Computed values

Formula, Symmetry, Method, k_film(248 nm), Film n at 248 nm
Ca3Y3Bi2Te4, P-3m1, "r2SCAN, with independent particles", 1.96, 2.43